Calculated properties

With GGA-PBEsol, we obtain for La,Al-codoped polar orthorhombic (Pca2_1) Hf0.5Zr0.5O2 with La on 3.12% and Al on 3.12% of the cation sites and compensating vacancies on 1.56% of the O sites (0 GPa, one Hf15Zr15LaAlO63 quasirandom supercell, spatially uniform +P to −P switching, tetragonal pathway) (remark: not checked against measurements; the tetragonal structure is distorted) an energy barrier for polarization reversal of 42.1 meV per formula unit, a relative energy of the reversed state (initial state = 0, dopants not redistributed) of 20.6 meV per formula unit and a half of the polarisation reversal 2P_s along the c-axis of 48.1 μC/cm².